{"formula": "trigonal Cs2TiF6", "sg": "P-3m1, no. 164", "case": "-2.4% uniaxial strain along [1-100]", "xc": "r2SCAN meta-GGA", "mean lateral strain ε_lat [%]": 0.905}
{"formula": "tetragonal GeBiInTe4", "sg": "I-4m2, no. 119", "xc": "DFT (PBE)", "cell parameter a [Å]": 6.186, "unit-cell parameter c [Å]": 12.04, "ρ [g/cm^3]": 6.535, "mean nearest-neighbor separation [Å]": 2.945, "smallest first-neighbour distance of indium [Å]": 2.936, "distance from In to its farthest first-shell neighbor [Å]": 3.095}
{"formula": "NaZnP", "sg": "P4/nmm", "xc": "DFT (PBEsol)", "lowest zone-center optical phonon frequency (negative if imaginary) [cm^-1]": 113.0}
{"formula": "tetragonal La2RuAlO6", "sg": "I4/m, no. 87", "case": "+1.2% uniaxial strain along [001]", "xc": "DFT (PBE)", "cell volume per atom [Å³/atom]": 11.9}
{"formula": "trigonal Te", "case": "-0.75% uniaxial strain along [11-20]", "xc": "PBE+D3(BJ)", "ΔE vs. the undeformed cell [meV/atom]": 0.196, "uniaxial stress (+ tensile, − compressive) [GPa]": -0.264}
{"formula": "trigonal Ga3NPAs", "sg": "P3m1, no. 156", "xc": "PET-MAD-S 1.6 (machine-learned potential)", "C44 [GPa]": 46.48, "isotropic Poisson ratio (VRH)": 0.274, "H_V (empirical estimate) [GPa]": 7.442, "polycrystalline longitudinal elastic wave velocity v_l [km s⁻¹]": 5.584, "polycrystalline transverse sound velocity [km s⁻¹]": 3.117, "elastic Debye temperature θ_D [K]": 394.6}
{"formula": "Na3AgS2", "sg": "Ibam", "case": "+1% biaxial strain in the (001) plane", "xc": "RPBE", "calculated minimum direct energy gap [eV]": 2.451}
{"formula": "tetragonal ZrS2", "sg": "P4_2/nmc, no. 137", "xc": "DFT-LDA", "cell volume per atom [Å³/atom]": 19.6}